monoclinic C6H4Br2O2S (Pc, #7) (-2% biaxial strain in the (001) plane) was studied in PET-MAD-S 1.6+D3(BJ) (machine-learned potential), where its strain-induced change in total energy equals 0.637 meV atom⁻¹ and its average in-plane stress (tensile positive) equals -0.385 GPa.
Within EV93, orthorhombic PbSrCu2Lu2S6 (Amm2, #38) is found to have a calculated electronic band gap of 1.89 eV.
RuCoAl2 (P4/mmm) was studied in WC, where its formation enthalpy equals -0.63 eV per atom.
SrSbS4 (P-1) (+3% biaxial strain in the (001) plane) was studied in DFT-PBEsol (remark: doubtful), where its harmonic average of the effective mass of holes over crystal directions equals 0.737 m_e.
Within DFT-PBEsol, orthorhombic HfTi3C4 (Cmmm, #65) (-3% biaxial strain in the (001) plane) is found to have a mean atomic volume of 10.1 Å³ per atom.
Within SevenNet-0+D3(BJ) (machine-learned potential), tetragonal Cu2ScLuO2Se2 (P4mm, #99) (remark: without LO-TO splitting) is found to have a highest-frequency Γ mode without LO–TO splitting of 533 cm^-1.
tetragonal FeCuLuBaO5 (P4mm, #99) was studied in rSCAN (remark: not the ground state), where its N(E) within ~0.2 eV of EF equals 0.112 states/eV per atom, its spin polarization ratio near the Fermi energy equals 32.52 % and its maximum local spin moment equals 3.985 μB.
Within DFT-r2SCAN, monoclinic GaIn2RbI4 (P2/m, #10) is found to have a formation enthalpy of -0.86 eV per atom.